Task: estimate the r2SCAN with spin–orbit coupling result for conduction electrons in YInF6 (space group Fm-3m).
Answer: Seebeck coefficient at 600 K (doping 1e+18 per cm³) -532 μV/K, Seebeck coefficient at 600 K (doping 1e+19 per cm³) -335 μV/K, Seebeck coefficient at 600 K (doping 1e+20 per cm³) -154 μV/K and Seebeck coefficient at 600 K (doping 1e+21 per cm³) -43 μV/K

Q: What does r2SCAN give for SrSbO2Cl (space group Cmcm) (at 600 K)?
A: The lattice thermal conductivity is 2.3 W/(m K), the isotopically pure lattice thermal conductivity is 2.3 W/(m K), the lattice thermal conductivity in 100 nm grains is 2.0 W/(m K), the lattice thermal diffusivity is 1.1 mm²/s, the isochoric heat capacity is 2.11 MJ/(m³ K) and the heat capacity weighted anharmonic linewidth percent of frequency is 5.5.

Task: estimate the HSE06 with spin–orbit coupling result for TeSe3O (space group P1).
Answer: undoped conductivity over relaxation time (best conducting, 900 K) 8.1e-05 ×10¹⁸ per Ω m s, undoped conductivity over relaxation time (second, 900 K) 4e-05 ×10¹⁸ per Ω m s and undoped conductivity over relaxation time (third, 900 K) 2.4e-05 ×10¹⁸ per Ω m s

Task: estimate the r2SCAN+rVV10 result for KSmS2 (space group R-3m) (at 600 K).
Answer: lattice thermal conductivity within one 100 nm grain (a) 2.2 W/(m K), lattice thermal conductivity within one 100 nm grain (b) 2.2 W/(m K) and lattice thermal conductivity within one 100 nm grain (c) 0.91 W/(m K)

Q: What does HSE06 with spin–orbit coupling give for BeAlB (space group F-43m)?
A: The undoped carriers of each sign (300 K) is 2.1e+17 per cm³, the undoped carriers of each sign (600 K) is 5.8e+18 per cm³ and the undoped carriers of each sign (900 K) is 2.2e+19 per cm³.

Task: estimate the r2SCAN result for SrVAsO6 (space group P-31c) (remark: has imaginary modes; without LO-TO splitting).
Answer: highest zone-center phonon 736 cm-1

Q: What does r2SCAN give for La2ZnO4 (space group Pnma)?
A: The strongest infrared line is 251 cm-1, the strongest infrared line's intensity is 1092 km/mol, the total infrared intensity is 5185 km/mol and the highest polar longitudinal frequency is 673 cm-1.

Task: estimate the r2SCAN+rVV10 result for In2GeS (space group I-42d).
Answer: highest mode slope 7.0 cm-1/GPa, highest mode Gruneisen parameter 1.53, least Gruneisen parameter of modes from 50 cm-1 -0.3 and bulk modulus 54 GPa

Task: estimate the r2SCAN+U result for hexagonal Cs2NaFeF6 (space group R-3m) (temp. 300 K).
Answer: frequency below which heat is carried in 100 nm grains (50%) 36 cm-1 and frequency below which heat is carried in 100 nm grains (90%) 112 cm-1

Q: What does r2SCAN+rVV10 and r2SCAN give for BaSrAg2P2 (space group P-3m1)?
A: The hole Frohlich coupling is 0.500, the hole polaron binding is 13 meV, the hole polaron mass is 0.21 m_e and the mean longitudinal polar phonon is 26 meV.

Q: What does PBEsol with spin–orbit coupling give for Hf2Nb2Zn (space group I4/mmm)?
A: The highest phonon energy is 27 meV.

Task: estimate the r2SCAN result for RuSeS (space group Pmn21).
Answer: electronic permittivity 16.0, ionic permittivity 3.94, refractive index 4.00, birefringence 0.335, reflectance below the gap 0.360 and electronic polarisability 10.1 Å³ per formula unit

Task: estimate the r2SCAN result for CdIn4P4S (space group R3m).
Answer: refractive indices for light polarised (across c) 2.975 and refractive indices for light polarised (along c) 2.931

Q: What does r2SCAN+U and HSE06 give for Ba2Co(OH)6 (space group P21/c)?
A: The electronic permittivity is 3.00, the ionic permittivity is 9.66, the refractive index is 1.73, the birefringence is 0.012, the reflectance below the gap is 0.072 and the electronic polarisability is 15.3 Å³ per formula unit.

Q: What does r2SCAN give for Y4N2SeS2 (space group C2/m) (temp. 600 K)?
A: The lattice thermal conductivity within one 100 nm grain (a) is 1.9 W/(m K), the lattice thermal conductivity within one 100 nm grain (b) is 3.8 W/(m K) and the lattice thermal conductivity within one 100 nm grain (c) is 2.2 W/(m K).

Task: estimate the HSE06 with spin–orbit coupling result for electrons in BiInSe2 (space group R3m).
Answer: Seebeck coefficient at 300 K (doping 1e+18 per cm³) -289 μV/K, Seebeck coefficient at 300 K (doping 1e+19 per cm³) -116 μV/K, Seebeck coefficient at 300 K (doping 1e+20 per cm³) -62 μV/K and Seebeck coefficient at 300 K (doping 1e+21 per cm³) -35 μV/K

Task: estimate the r2SCAN with spin–orbit coupling result for holes in B1 holmium phosphide (remark: The undoped crystal's own electrons and holes change the coefficient by 10 μV/K or more up to 10²⁰ per cm³ at 300 K, up to 10²¹ at 600 K and up to 10²¹ at 900 K, and the second set's often at heavier doping and lower temperature too. Those values, of which some even have their sign reversed, hang on the overlap, and on giving electrons and holes the same relaxation time. r2SCAN can close a real gap. In the DFT code and without spin-orbit coupling, HSE06 gives these bands no gap).
Answer: highest power factor over relaxation time (300 K) 0.79 ×10¹⁰ W/(m K² s), highest power factor over relaxation time (600 K) 3.3 ×10¹⁰ W/(m K² s) and highest power factor over relaxation time (900 K) 7.1 ×10¹⁰ W/(m K² s)

Q: What does r2SCAN with spin–orbit coupling give for holes in MgInAlF6 (space group P312)?
A: The Seebeck coefficient at 900 K (doping 1e+18 per cm³) is 775 μV/K, the Seebeck coefficient at 900 K (doping 1e+19 per cm³) is 577 μV/K, the Seebeck coefficient at 900 K (doping 1e+20 per cm³) is 380 μV/K and the Seebeck coefficient at 900 K (doping 1e+21 per cm³) is 190 μV/K.

Q: What does r2SCAN+U give for natisite-type lithium vanadyl silicate?
A: The mean phonon frequency (Li) is 335 cm-1, the mean phonon frequency (V) is 367 cm-1, the mean phonon frequency (Si) is 585 cm-1 and the mean phonon frequency (O) is 487 cm-1.

Task: estimate the r2SCAN result for Li2EuSiO4 (space group P3121) (temp. 300 K).
Answer: median free path (heat carriers) 41 nm, median speed (heat carriers) 3.0 km/s and median lifetime (heat carriers) 14 ps

Q: What does r2SCAN+rVV10 give for Zn2TeSe (space group I-42d)?
A: The mean linear thermal expansion (1000 K) is 8.2 ppm/K and the mean linear thermal expansion (1300 K) is 8.2 ppm/K.

Q: What does r2SCAN with spin–orbit coupling give for conduction electrons in wurtzite zinc telluride (space group P63mc)?
A: The highest power factor over relaxation time (with a coefficient of at least 100 microvolt per K, 300 K) is 3.0 ×10¹⁰ W/(m K² s) and the highest power factor over relaxation time (with a coefficient of at least 100 microvolt per K, 600 K) is 71 ×10¹⁰ W/(m K² s).

Task: estimate the r2SCAN with spin–orbit coupling result for holes in Sr5SeS4 (space group C2/m).
Answer: highest power factor over relaxation time (300 K) 6.6 ×10¹⁰ W/(m K² s), highest power factor over relaxation time (600 K) 19 ×10¹⁰ W/(m K² s) and highest power factor over relaxation time (900 K) 32 ×10¹⁰ W/(m K² s)

Q: What does r2SCAN and r2SCAN+rVV10 give for C3H12Li2N6O7S (space group C2/c)?
A: The static dielectric constant is 5.2.